Pb3ZrSn2O9 [P-3m1] was studied in r²SCAN+rVV10, where its CBM effective mass equals 0.31 m₀.
CSiO4 [P21] was studied in SCAN (remark: doubtful: it includes the strain energy of another functional's geometry), where its formation energy per atom equals -1.98 eV per atom.